## tetragonal TiTaO$_4$ (I4$_1$md, no. 109)
Boltzmann equation in r2SCAN+U results
remark: without scattering by spins
r2SCAN+U Boltzmann-transport phonon thermal conductivity anisotropy factor (highest/lowest direction) at T = 300 K: 1.12
smallest principal value of the lattice thermal conductivity tensor at 300 K from the Boltzmann transport equation with r²SCAN+U: 9.00 W/(m·K)
κ$_l$,avg (300 K, phonon BTE, r2SCAN+U): 9.74 W/(m·K)

## Ni2Ge3O8 (C2/m)
Boltzmann equation in r2SCAN+U results
remark: without scattering by spins
r2SCAN+U Boltzmann-transport phonon thermal conductivity anisotropy factor (highest/lowest direction) at T = 300 K: 1.69
smallest principal value of the lattice thermal conductivity tensor at 300 K from the Boltzmann transport equation with r²SCAN+U: 13.66 W/(m·K)
κ$_l$,avg (300 K, phonon BTE, r2SCAN+U): 18.56 W/(m·K)

## triclinic Rb$_6$MnInO$_6$ (P-1, no. 2)
Boltzmann equation in r2SCAN+U results
remark: without scattering by spins
r2SCAN+U Boltzmann-transport phonon thermal conductivity anisotropy factor (highest/lowest direction) at T = 300 K: 1.66
smallest principal value of the lattice thermal conductivity tensor at 300 K from the Boltzmann transport equation with r²SCAN+U: 0.55 W/(m·K)
mean phonon thermal conductivity κ$_{ph}$ at 300 K calculated using r2SCAN with a Hubbard U correction: 0.71 W/(m·K)

## Y5Mo2O12 (C2)
Boltzmann equation in r2SCAN+U results
remark: without scattering by spins
r2SCAN+U Boltzmann-transport phonon thermal conductivity anisotropy factor (highest/lowest direction) at T = 300 K: 1.29
smallest principal value of the lattice thermal conductivity tensor at 300 K from the Boltzmann transport equation with r²SCAN+U: 1.74 W/(m·K)
mean phonon thermal conductivity κ$_{ph}$ at 300 K calculated using r2SCAN with a Hubbard U correction: 1.96 W/(m·K)

## double perovskite Ca$_2$CoTeO$_6$
Boltzmann equation in r2SCAN+U results
remark: without scattering by spins
r2SCAN+U Boltzmann-transport phonon thermal conductivity anisotropy factor (highest/lowest direction) at T = 300 K: 1.17
smallest principal value of the lattice thermal conductivity tensor at 300 K from the Boltzmann transport equation with r²SCAN+U: 4.81 W/(m·K)
mean phonon thermal conductivity κ$_{ph}$ at 300 K calculated using r2SCAN with a Hubbard U correction: 5.10 W/(m·K)

## orthorhombic Ac$_2$Cu$_2$O$_5$ (Ima2, no. 46)
Boltzmann equation in r2SCAN+U results
remark: without scattering by spins
r2SCAN+U Boltzmann-transport phonon thermal conductivity anisotropy factor (highest/lowest direction) at T = 300 K: 1.22
smallest principal value of the lattice thermal conductivity tensor at 300 K from the Boltzmann transport equation with r²SCAN+U: 2.11 W/(m·K)
mean phonon thermal conductivity κ$_{ph}$ at 300 K calculated using r2SCAN with a Hubbard U correction: 2.37 W/(m·K)

## rhombohedral Sc$_3$MoO$_6$ (R-3, no. 148)
Boltzmann equation in r2SCAN+U results
remark: without scattering by spins
r2SCAN+U Boltzmann-transport phonon thermal conductivity anisotropy factor (highest/lowest direction) at T = 300 K: 1.05
smallest eigenvalue of the κ$_{lat}$ tensor (r2SCAN+U, T = 300 K): 12.3 W/(m·K)
κ$_l$,avg (300 K, phonon BTE, r2SCAN+U): 12.54 W/(m·K)

## rhombohedral InCr(BO$_3$)$_2$ (R-3, no. 148)
Boltzmann equation in r2SCAN+U results
remark: without scattering by spins
r2SCAN+U Boltzmann-transport phonon thermal conductivity anisotropy factor (highest/lowest direction) at T = 300 K: 1.20
smallest principal value of the lattice thermal conductivity tensor at 300 K from the Boltzmann transport equation with r²SCAN+U: 18.71 W/(m·K)
mean phonon thermal conductivity κ$_{ph}$ at 300 K calculated using r2SCAN with a Hubbard U correction: 21.1 W/(m·K)

## Ti2V4O9 (P-3c1)
Boltzmann equation in r2SCAN+U results
remark: without scattering by spins
r2SCAN+U Boltzmann-transport phonon thermal conductivity anisotropy factor (highest/lowest direction) at T = 300 K: 1.09
smallest principal value of the lattice thermal conductivity tensor at 300 K from the Boltzmann transport equation with r²SCAN+U: 14.14 W/(m·K)
κ$_l$,avg (300 K, phonon BTE, r2SCAN+U): 15.04 W/(m·K)

## monoclinic Ni$_4$VO$_4$(PO$_4$)F$_2$ (P2$_1$, no. 4)
Boltzmann equation in r2SCAN+U results
remark: without scattering by spins
r2SCAN+U Boltzmann-transport phonon thermal conductivity anisotropy factor (highest/lowest direction) at T = 300 K: 1.61
smallest principal value of the lattice thermal conductivity tensor at 300 K from the Boltzmann transport equation with r²SCAN+U: 4.22 W/(m·K)
κ$_l$,avg (300 K, phonon BTE, r2SCAN+U): 5.49 W/(m·K)

## triclinic Fe$_8$O$_9$ (P-1, no. 2)
Boltzmann equation in r2SCAN+U results
remark: without scattering by spins
r2SCAN+U Boltzmann-transport phonon thermal conductivity anisotropy factor (highest/lowest direction) at T = 300 K: 1.17
smallest principal value of the lattice thermal conductivity tensor at 300 K from the Boltzmann transport equation with r²SCAN+U: 3.78 W/(m·K)
κ$_l$,avg (300 K, phonon BTE, r2SCAN+U): 4.11 W/(m·K)
average lattice thermal conductivity at 300 K for a grain size of 50 nm (r2SCAN+U): 2.6 W/(m·K)

## rhombohedral MnTi$_2$GeO$_6$ (R3, no. 146)
Boltzmann equation in r2SCAN+U results
remark: without scattering by spins
r2SCAN+U Boltzmann-transport phonon thermal conductivity anisotropy factor (highest/lowest direction) at T = 300 K: 2.57
smallest principal value of the lattice thermal conductivity tensor at 300 K from the Boltzmann transport equation with r²SCAN+U: 0.96 W/(m·K)
mean phonon thermal conductivity κ$_{ph}$ at 300 K calculated using r2SCAN with a Hubbard U correction: 2.00 W/(m·K)